DFT (PBEsol) gives cubic MnNi₄Ge₃ (Im3̄m) (remark: not the ground state) a ΔH_f of -0.17 eV/atom.